First-principles data

1. Heusler Ni2VGa(110) surface, non-spin-polarized: r2SCAN meta-GGA workfunction 4.68 eV
2. Mn3Ni2Si in Fd-3m: r2SCAN meta-GGA (remark: the magnetic order is undecided) net magnetization 0.70 μ_B/atom
3. In2GeSe2 in R3m: r2SCAN+rVV10 calculated bandgap energy 0.56 eV
4. LaAlSiS5 in #9: r2SCAN+rVV10 net magnetization 0.00 μ_B/atom
5. ScMg3TiSb4 in #5: r2SCAN+rVV10 formation enthalpy -0.60 eV per atom
6. L10 FePd in #123: PBEsol+DMFT at 600 K with a fixed double counting, paramagnetic DMFT gap in the paramagnetic phase 0.0 eV, max. local √⟨m_z²⟩ (DMFT) 2.93 Bohr magnetons, largest long-lived local moment along one axis in paramagnetic DMFT 2.77 Bohr magnetons
7. BiCr2I3 in #12: r2SCAN+rVV10 D_calc 6.10 g cm⁻³, atomisation energy per atom 2.73 eV per atom, density of states at the Fermi level 0.566 per eV per atom
8. CaAl3P3 in #160: r2SCAN meta-GGA net magnetization 0.00 μ_B/atom
9. Y2Zr2O7(102) surface in #2: r2SCAN meta-GGA surface energy 0.98 J/m²
10. NaSbO3 in #80: r2SCAN meta-GGA D_calc 4.03 g cm⁻³, ΔE vs. competing phases 196 meV atom⁻¹, atomisation energy per atom 4.02 eV per atom; vs experiment: NaSbO3 (brizziite, R-3): density 4.82 g/cm³ (specific gravity)
11. Ba4CoS5 in #123: r2SCAN meta-GGA D_calc 3.78 g cm⁻³, ΔE vs. competing phases 297 meV atom⁻¹, atomisation energy per atom 4.51 eV per atom
12. MgAl2SiO6 in #14: r2SCAN meta-GGA formation enthalpy -3.16 eV per atom